Calculated properties

Li₉Ca₂AlNF₁₃ [I4mm, #107]; r2SCAN; formation energy -3.26 eV per atom